DFT results

PET-MAD-S 1.6 (machine-learned potential) predicts that rhombohedral SnZrCl6 (R-3) (under uniaxial strain of +1.6% in the [0001] direction, other dimensions fixed) has a lowest q = 0 optical phonon frequency ν_opt (minus sign if imaginary) of 27.58 1/cm.

PET-OMat-S (machine-learned potential) gives monoclinic Ca2Zn3Se3TeS (Cm) a formation enthalpy of -1.06 eV atom⁻¹.

PET-OMAD-S (machine-learned potential) predicts that tetragonal Cu2HgSnTe4 (I-42m) has a volume of 29.7 A^3/atom.

DFT-HSE06 predicts that HgBe3S3Se (R3m) (-1% uniaxial strain along [11-20]) has a theoretical direct gap Eg,dir of 2.164 eV.

rVV10 predicts that trigonal LaPtI (P-3m1) (+2.25% (0001) biaxial strain) has a volume of 33.8 A^3/atom.

DFT-HSE06 predicts that monoclinic MgZn3Hg2O6 (Pm) has a volume of 12.1 A^3/atom.

DFT-r2SCAN gives trigonal ordered ZnS0.25Se0.75 (P3m1) (-0.5% (0001) biaxial strain) a volume of 21.8 A^3/atom.

r2SCAN+rVV10 gives trigonal ZrMoGeS6 (P3m1) (remark: without LO-TO splitting) a maximum zone-center phonon frequency (no LO-TO splitting) of 399 1/cm.